Computed values

Q: What does DD-PBE0 on HSE06 geometries give for substitutional S on the O site neighboring a Hf vacancy (SO–VHf) in monoclinic HfO2 in P21/c (charge state -1, total spin 1/2, O site with CN = 3 (avg. O–Hf 2.08 Å), point group ≈ C1) (remark: this charge is never the stable one)?
A: The total spin-up minus spin-down population of the Hf atoms is 0.02 electrons, the total spin-up minus spin-down population of the O atoms is 0.36 electrons and the total spin-up minus spin-down population of the S atoms is 0.62 electrons.

Task: estimate the HSE06 hybrid DFT result for La on Zr's site next to Ti on Hf's site in HfZrO4 in Pc (polar orthorhombic phase, Hf and Zr in alternate (001) planes, charge 0, spin 1/2, about C1 symmetry) (remark: a lower, rearranged state exists).
Answer: total spin-up minus spin-down population of the Hf atoms 0.00 electrons, total spin-up minus spin-down population of the La atoms 0.02 electrons, total spin-up minus spin-down population of the O atoms 1.03 electrons, total spin-up minus spin-down population of the Ti atoms -0.03 electrons and total spin-up minus spin-down population of the Zr atoms -0.02 electrons